formula; symmetry; case; functional; remark; result
SrCaAuP; Cm; -; DFT-HSE06; -; incompressibility 32 GPa
AuPt (101) surface; P4/nmm, no. 129; 10.6 Å film; DFT-PBEsol; -; E_surf 1.53 J/m2
Pt5V4Nb (110) surface; P4/mmm, no. 123; 7.6 Å film; HISS; -; mean density of states in a window of roughly ±0.2 eV centred on EF 0.735 states/eV per atom
Cd3PbSeTe3; Pmm2, no. 25; neutral lead vacancy, 32-atom cell; DFT-HSE06; -; "avg. 1NN radial relaxation around the defect (+ outward, − inward) -0.535 Å; maximum atomic displacement in the host lattice 1.147 Å"
PdErAsP (100) surface; P4/nmm, no. 129; 3.9 Å film; EV93; doubtful; mean density of states in a window of roughly ±0.2 eV centred on EF 1.721 states/eV per atom
nickel diselenide (NiSe2); -; bromine atom occupying a selenium lattice site in a sheet, 3.12% Br; DFT-PBEsol; -; "out-of-plane distance between the outermost atoms 2.890 Å; average bond length at the dopant site (3 nearest neighbors) 2.582 Å; ΔA_atom/A_atom -0.581 %"
LaZnPS; R-3m; neutral Zn vacancy, 32-atom cell, from the pure elements; DFT-r2SCAN; -; E_f 2.46 eV
SnTi2NbS8; C2, no. 5; indium atom occupying a titanium lattice site (site 1 of 2), 1 in 8; DFT (LDA); -; mean density of states in a window of roughly ±0.4 eV centred on EF 0.271 states/eV per atom
Cu2NiCo2Ru3; C222, no. 21; gold atom occupying a cobalt lattice site (site 2 of 2), 1 in 8; r2SCAN+rVV10; -; "mean density of states in a window of roughly ±0.4 eV centred on EF 1.002 states/eV per atom; spin polarization near EF -15.96 %; total magnetization of the cell 23.44 μ_B; highest spin magnetic moment among all atomic sites 1.963 μ_B"
MnSc2Mg; P4/mmm, no. 123; -; MACE-MPA-0 (machine-learned potential); -; min. optical phonon freq. at Γ (imag. as negative) 118.7 cm⁻¹
Nb2ZrHfN4; P3m1, no. 156; -; DFT-PBEsol; -; "mean density of states in a window of roughly ±0.2 eV centred on EF 0.319 states/eV per atom; GH 167.4 GPa; Young's modulus E in the Hill approximation 424.0 GPa; c11 542.5 GPa; c12 172.1 GPa; c13 180.3 GPa"
Sn2In3PdCa3; P-62m, no. 189; -; SevenNet-l3i5 (machine-learned potential); -; "c44 17.89 GPa; VRH Poisson's ratio 0.344; longitudinal wave velocity of the polycrystalline aggregate 3.306 km s⁻¹; shear sound speed (polycrystalline) 1.612 km s⁻¹; Debye temperature derived from elastic moduli 182.0 K"
Ru6Nb7B8; P6/m, no. 175; aluminum atom occupying a boron lattice site (6-fold site), 1 in 16; DFT-PBEsol; -; substitutional energy 1.28 eV
TiSi4C5; Cm; P substituting for Si (site 4 of 4), 1 in 12; mBJ; -; highest spin magnetic moment among all atomic sites 0.239 μ_B
Zn8Ir4Sr; C2/m, no. 12; neutral nitrogen at an interstitial site, 26-atom cell, from the pure elements; DFT-HSE06; doubtful: it includes the strain energy of another functional's geometry; E_f 1.96 eV
InAg2La5; I4/mcm, no. 140; neutral interstitial lanthanum, 32-atom cell; DFT-PBEsol; -; mean density of states in a window of roughly ±0.4 eV centred on EF 1.218 states/eV per atom
Zn6RhY2 (11-20) surface; P-3m1, no. 164; 5.6 Å film; DFT-PBEsol; -; mean density of states in a window of roughly ±0.2 eV centred on EF 0.645 states/eV per atom
Pd6LaTe2; Cm, no. 8; neutral palladium antisite on the tellurium site (5-fold site), 36-atom cell; DFT-HSE06; -; mean density of states in a window of roughly ±0.4 eV centred on EF 0.396 states/eV per atom
ZnRu4Ti5 (101) surface; P4/mmm, no. 123; 9.0 Å film; DFT-r2SCAN; -; mean density of states in a window of roughly ±0.2 eV centred on EF 0.536 states/eV per atom
V2Ta2C3; P-1, no. 2; niobium atom occupying a tantalum lattice site, 1 in 10; DFT-HSE06; -; mean density of states in a window of roughly ±0.4 eV centred on EF 0.364 states/eV per atom
AuCuV10; C2/m, no. 12; -; DFT-PBEsol; doubtful: it relaxed to a cell whose proportions differ from the given one's by over 8%; volume 13.1 Å³ per atom
Ta2PtS2Se4; -; phosphorus atom occupying a selenium lattice site (3-fold site) in a sheet, 8.33% P; DFT-r2SCAN; -; mean density of states in a window of roughly ±0.4 eV centred on EF 0.157 states/eV per atom
Zr6MnIn2; P-62m; neutral In-on-Zr antisite (14-fold site), 27-atom cell; DFT-r2SCAN; -; maximum atomic displacement in the host lattice 0.082 Å
Hf2InCuO6; R3, no. 146; -; r2SCAN+rVV10; -; "calculated largest energy gap near the Fermi level 1.401 eV; calculated energy separation between the highest filled and lowest empty states 1.401 eV"